First-principles data

HISS run on O on C's site with added H near the interface of nitrided SiO2 on the polar faces of 4H-SiC, 3.3 Å inside 4H-SiC at interface 1 with nitrided SiO2 (Si face, (0001)) (remark: one site in one model; the same calculation in HSE06 missed its lab check) finished: defect level (+3/+1) above E_V of 4H-SiC = 0.42 eV, defect level (+1/0) above E_V of 4H-SiC = 3.33 eV, defect level (0/-1) above E_V of 4H-SiC = 3.52 eV